DFT results

* phosphorus-doped oxide (PSG) with 1 P per 8 Si (Si32P4O74 cell), reaction Si-O + HF → Si-F + H-O of one molecule with one Si-O bond, at the saddle point for breaking one 1.62 Å bond between the attacked Si (bonded to 4 O) and the leaving O (bonded to 2 Si, bond angle 132°), selected for its low transition state: r2SCAN+rVV10 (remark: the glass is a bond-switching model) partial charge of the attacked silicon from Bader analysis 3.27 e, net Bader charge on the departing O -1.56 e, Bader charge on the F atom of the molecule -0.79 e, Bader effective charge of the H atom that undergoes transfer 0.70 e
* carbon-doped oxide (SiCOH) with two CH3 for every three Si (amorphous Si27C18O45H54 model), reaction Si-O + HCl → Si-Cl + H-O of one molecule with one Si-O bond, at one 1.64 Å bond picked for a low product, with the attacked Si bonded to 3 O and 1 C, and the leaving O to 2 Si at an angle of 140° to the bond, with the molecule beside it, before it reacts: r2SCAN+rVV10 (remark: the glass is a bond-switching model) partial charge of the attacked silicon from Bader analysis 3.16 e, net Bader charge on the departing O -1.65 e, Bader charge on the Cl atom of the molecule -0.35 e, Bader effective charge of the H atom that undergoes transfer 0.34 e
* a-SiN:H with 20 at.% H (Si44N62H26 model), reaction Si-N + NH3 → Si-NH2 + H-N of one molecule with one Si-N bond, at one 1.78 Å bond picked for a low transition state, with the attacked Si bonded to 1 H and 3 N, and the leaving N to 3 Si at angles of 107° and 120° to the bond, in the product: r2SCAN+rVV10 (remark: the glass is a bond-switching model) partial charge of the attacked silicon from Bader analysis 2.98 e, net Bader charge on the departing N -1.99 e, Bader charge on the N atom of the molecule -1.64 e, Bader effective charge of the H atom that undergoes transfer 0.44 e
* non-crystalline SiCN hydrogenated to 39 at.% H (cell formula Si36N22C28H54), reaction Si-CH3 + CH3OH → Si-OCH3 + CH4 of one molecule with one Si-CH3 bond, at one 1.86 Å bond picked for a low product, with the attacked Si bonded to 1 H, 2 N and 1 C, and the leaving C to 3 H and 1 Si at angles of 105°, 107° and 120° to the bond, with the molecule beside it, before it reacts: r2SCAN+rVV10 (remark: the glass is a bond-switching model) partial charge of the attacked silicon from Bader analysis 2.90 e, net Bader charge on the departing C -0.76 e, Bader charge on the O atom of the molecule -1.19 e, Bader effective charge of the H atom that undergoes transfer 0.61 e